Computed values

An H atom (of a hydroxyl; nearest O at 0.985 and 1.71 Å; its O has Zn at 1.98 Å (which has 4 O), In at 2.06 Å (5 O)) at interstitial H (charge +1; as a hydroxyl; nearest metals Zn at 2.3 Å, Ga at 2.5 Å, Zn at 2.5 Å, In at 2.6 Å and Zn at 2.9 Å) in amorphous mixed oxide of indium, gallium and zinc in the atomic proportions 1:1:4 was studied in r2SCAN (remark: such values missed their lab check, which had only other elements; a learned potential made the glass; includes a lasting rearrangement of the glass), where its quadrupole coupling C_Q of ²H equals 0.225 MHz and its field-gradient asymmetry η equals 0.07.

An H atom (of a hydroxyl; nearest O at 0.966 and 2.26 Å; its O has Zn at 2.02 Å (which has 3 O), Zn at 2.14 Å (5 O), In at 2.37 Å (6 O)) at interstitial H (charge -1; as a hydroxyl; nearest metals Zn at 2.5 Å, Ga at 2.7 Å, Zn at 2.7 Å, In at 2.8 Å and Zn at 2.8 Å) in a-InGaZnO₄ was studied in HSE06 on r²SCAN geometries (remark: such values missed their lab check, which had only other elements; a learned potential made the glass; metals trap two of the electrons, and in HSE06 such forms are almost never as stable as charge +1; includes a lasting rearrangement of the glass), where its quadrupole coupling C_Q of ²H equals 0.306 MHz and its field-gradient asymmetry η equals 0.02.